First-principles data

An ordered monolayer of the carboxylic acid C12H25NO2 (R-COOH → RCOO* + H*, R = 11-aminoundecyl, H* on a surface anion) on unmodified HfO2(-111) in the monoclinic phase (2.29 molecules per nm², 1 per cell) was studied in rev-vdW-DF2 (remark: not checked against measurements), where its reaction energy per molecule (from the uncoated surface and the gas, negative if favourable) equals -3.37 eV and its reaction energy per area (from the uncoated surface and the gas, negative if favourable) equals -7.7 eV/nm².
An ordered monolayer of the carboxylic acid C7H6O2 (R-COOH → RCOO* + ½ H2, R = phenyl) on pristine (0001) facet of Ti (3.37 molecules per nm², 1 per cell) was studied in optB88-vdW on rev-vdW-DF2 geometries (remark: not checked against measurements; r2SCAN+rVV10's magnetism here may be an artefact; a carboxylate has bent over, and binds through its carbon too; without spin, though the layer may be magnetic), where its reaction energy per molecule (from the uncoated surface and the gas, negative if favourable) equals -5.41 eV.
An ordered monolayer of the phosphonic acid C18H39O3P (R-PO(OH)2 → RPO3H* + ½ H2, R = octadecyl) on unpassivated θ-TaN(0001), Ta-terminated (3.36 molecules per nm², 1 per cell) was studied in optB88-vdW on rev-vdW-DF2 geometries (remark: not checked against measurements; the uncoated surface has a lower, rebuilt form; a packing that reacted further is lower, so the layer may not last), where its reaction energy per molecule (from the uncoated surface and the gas, negative if favourable) equals -5.04 eV.
Within rev-vdW-DF2, an ordered monolayer of the thiol C8H18S (R-SH → RS* + H*, R = octyl, H* on a surface anion) on uncovered (0001) surface of the hexagonal phase of La2O3 (2.99 molecules per nm², 2 per cell) (remark: not checked against measurements; includes a rearrangement of the surface) is found to have a reaction energy per molecule (from the uncoated surface and the gas, negative if favourable) of -1.60 eV and a reaction energy per area (from the uncoated surface and the gas, negative if favourable) of -4.8 eV/nm².
An ordered monolayer of the carboxylic acid C7HF5O2 (R-COOH → RCOO* + ½ H2, R = pentafluorophenyl) on clean NiAl(110) surface (2.89 molecules per nm², 1 per cell) was studied in rev-vdW-DF2 (remark: not checked against measurements), where its reaction energy per molecule (from the uncoated surface and the gas, negative if favourable) equals -1.85 eV, its reaction energy per area (from the uncoated surface and the gas, negative if favourable) equals -5.3 eV/nm² and its work function of the uncoated surface equals 4.91 eV.
Within optB88-vdW on rev-vdW-DF2 geometries, an ordered monolayer of the thiol C7H8S (R-SH → RS* + H*, R = benzyl, H* on a surface anion) on clean anatase TiO2(101) surface (2.58 molecules per nm², 1 per cell) (remark: not checked against measurements; protons moved, so the layer isn't quite the equation's product) is found to have a reaction energy per molecule (from the uncoated surface and the gas, negative if favourable) of -1.44 eV.
An ordered monolayer of the alcohol C10H5F17O (R-OH → RO* + ½ H2, R = 1H,1H,2H,2H-perfluorodecyl) on pristine (111) facet of Au (2.29 molecules per nm², 1 per cell) was studied in BEEF-vdW on rev-vdW-DF2 geometries (remark: not checked against measurements; without the herringbone reconstruction), where its reaction energy per molecule (from the uncoated surface and the gas, negative if favourable) equals 0.38 eV and its work function of the uncoated surface equals 5.38 eV.
Within optB88-vdW on rev-vdW-DF2 geometries, an ordered monolayer of the carboxylic acid C13H10O2 (R-COOH → RCOO* + H*, R = biphenyl-4-yl, H* on a surface anion) on clean AlN(10-10) surface (2.59 molecules per nm², 2 per cell) (remark: not checked against measurements) is found to have a reaction energy per molecule (from the uncoated surface and the gas, negative if favourable) of -5.49 eV.
Within rev-vdW-DF2, an ordered monolayer of the sulfonic acid C10H5F17O3S (R-SO3H → RSO3* + ½ H2, R = 1H,1H,2H,2H-perfluorodecyl) on pristine (0001) facet of Co (3.17 molecules per nm², 1 per cell) (remark: not checked against measurements) is found to have a reaction energy per molecule (from the uncoated surface and the gas, negative if favourable) of -1.98 eV, a reaction energy per area (from the uncoated surface and the gas, negative if favourable) of -6.3 eV/nm² and a work function of the uncoated surface of 5.23 eV.
Within optB88-vdW on rev-vdW-DF2 geometries, an ordered monolayer of the thiol C6HF5S (R-SH → RS* + ½ H2, R = pentafluorophenyl) on bare RuAl(110) (3.99 molecules per nm², 2 per cell) (remark: not checked against measurements; r2SCAN+rVV10's magnetism here may be an artefact; a packing with broken molecules is lower, so the layer may not last) is found to have a reaction energy per molecule (from the uncoated surface and the gas, negative if favourable) of -2.30 eV.
Within rev-vdW-DF2, an ordered monolayer of the alkene C10H20 (C-H* + R-CH=CH2 → C-CH2CH2R*, R = octyl) on H-capped diamond(111), each top C atom bonded to exactly one H (3.65 molecules per nm², 1 per cell) (remark: not checked against measurements) is found to have a reaction energy per molecule (from the uncoated surface and the gas, negative if favourable) of -0.87 eV and a reaction energy per area (from the uncoated surface and the gas, negative if favourable) of -3.2 eV/nm².
Within optB88-vdW on rev-vdW-DF2 geometries, an ordered monolayer of the amine C12H27N (R-NH2 → RNH2*, R = dodecyl) on clean β-Mo2N-structure W2N(001), tetragonal phase (5.46 molecules per nm², 1 per cell) (remark: not checked against measurements; the uncoated surface has a lower, rebuilt form) is found to have a reaction energy per molecule (from the uncoated surface and the gas, negative if favourable) of -2.60 eV.
Within BEEF-vdW on rev-vdW-DF2 geometries, an ordered monolayer of the phosphonic acid C8H19O3P (R-PO(OH)2 → RPO3H* + ½ H2, R = octyl) on bare CoSi2(111), ending in a Si-Co-Si trilayer (4.1 molecules per nm², 2 per cell) (remark: not checked against measurements; a packing that reacted further is lower, so the layer may not last; a proton has passed between the heads, so the equation gives their average form; includes a rearrangement of the surface) is found to have a reaction energy per molecule (from the uncoated surface and the gas, negative if favourable) of -2.11 eV.
Within r2SCAN+rVV10 on rev-vdW-DF2 geometries, an ordered monolayer of the phosphonic acid C12H11O3P (R-PO(OH)2 → RPO3H* + H*, R = biphenyl-4-yl, H* on a surface anion) on bare wurtzite ZnO(10-10) (2.98 molecules per nm², 1 per cell) (remark: not checked against measurements) is found to have a reaction energy per molecule (from the uncoated surface and the gas, negative if favourable) of -4.08 eV.
An ordered monolayer of the amine C8H19N (R-NH2 → RNH2*, R = octyl) on clean ZrN(100) surface (4.77 molecules per nm², 1 per cell) was studied in rev-vdW-DF2 (remark: not checked against measurements), where its reaction energy per molecule (from the uncoated surface and the gas, negative if favourable) equals -1.51 eV, its reaction energy per area (from the uncoated surface and the gas, negative if favourable) equals -7.2 eV/nm² and its work function of the uncoated surface equals 2.73 eV.
Within rev-vdW-DF2, an ordered monolayer of the thiol C18H38S (R-SH → RS* + ½ H2, R = octadecyl) on bare Nb(110) (3.72 molecules per nm², 2 per cell) (remark: not checked against measurements) is found to have a reaction energy per molecule (from the uncoated surface and the gas, negative if favourable) of -4.17 eV, a reaction energy per area (from the uncoated surface and the gas, negative if favourable) of -15.5 eV/nm² and a work function of the uncoated surface of 4.70 eV.